Computed values

1. lead bismuth selenide Pb<sub>4</sub>Bi<sub>2</sub>Se<sub>7</sub> (R-3m): r²SCAN mass per unit volume 7.72 g cm⁻³, E<sub>hull</sub> (compound itself excluded from the hull) 5 meV per atom, E<sub>coh</sub> 3.16 eV/atom
2. Sr2Sn3O8 (C2/m): r²SCAN mass per unit volume 5.64 g cm⁻³, E<sub>coh</sub> 5.10 eV/atom